- gaseous V(SiH3)3⁻, quartet, rearranged, anion of: tris(silyl)vanadium: ωB97X-D3(BJ) shortest V–Si interatomic distance 2.555 angstrom